tetragonal disilicon carbide in I$\bar{4}$m2, No. 119 | WC | calculated band gap E$_g$ 0.00 eV